Simulation summary

r²SCAN+rVV10 predicts that the reaction O-SiCl3* + H2O2 → O-SiCl2(OOH)* + HCl (co-reactant's ligand exchange; following O-H* + SiCl4 → O-SiCl3* + HCl; the grafted Si is bonded to one O of the surface) on α-cristobalite SiO2(101) with 4.9 single silanols per nm² (1.63 nm² cell) (remark: charges from the smooth valence density) has a net charge on the reacting Si atom from Bader analysis of the transition state of 3.02 e and a net charge on the reacting Cl atom from Bader analysis of the transition state of -0.69 e.